| Crystal | Symmetry | System | expt. | Functional | Remark | Result |
|---|---|---|---|---|---|---|
| NiH | Fm-3m, cubic | (110) face, film thickness 9.1 Å | - | DFT-LDA | doubtful: it includes the strain energy of another functional's geometry | surface energy 2.15 J/m2 |
| Pb5S3Se2 | Immm, orthorhombic | (010) face, film thickness 6.1 Å | - | PW91 | - | electron affinity 2.93 eV |
| Li2NaKTe2 | Pmma, orthorhombic | (110) face, film thickness 4.6 Å | - | HSE | - | calculated smallest direct gap 2.805 eV |
| filled skutterudite Fe4LaSb12 | - | - | - | GGA-PBE | doubtful | density of states within about 0.4 eV of the Fermi level 0.365 states/eV per atom; spin polarisation near the Fermi level -43.42 % |
| GeSi2N4 | Cc, monoclinic | - | - | GGA-PBE | - | lattice constant a 6.577 Å; lattice constant b 9.393 Å; lattice constant c 5.722 Å; β of the conventional cell 125.0 ° |
| B1 ZnO | - | (001) face, film thickness 12.8 Å | ZnO (P63mc): ionisation energy 7.82 eV (photothreshold) | GGA-PBEsol | - | ionization energy 5.18 eV |
| PtBaSi3 | I4mm, tetragonal | (100) face, film thickness 6.6 Å | - | r²SCAN | - | work function 3.68 eV |
| NiMnNa4Cl8 | P2/m, monoclinic | - | - | GGA-PBE | - | largest spin moment on one atom 4.462 μB; energy of mixing from Na2MnCl4 and Na2NiCl4 in the Pbam structure 1.128 meV/atom |
| Al3Ag2Ni | P4/mmm, tetragonal | - | - | GGA-PBE | - | density of states within about 0.4 eV of the Fermi level 0.282 states/eV per atom |
| NbTaHfC3 | Imm2, orthorhombic | (010) face, film thickness 4.5 Å | - | WC | - | calculated band gap 0.00 eV |
| Ge5Si | Imm2, orthorhombic | (010) face, slab thickness 12.1 Å, H-passivated | - | HSE06@PBE | - | electron affinity 3.49 eV |
| Li3NaS6 | Cm, monoclinic | - | - | GGA-PBE | doubtful: it includes the strain energy of another functional's geometry | energy of formation -0.68 eV/atom |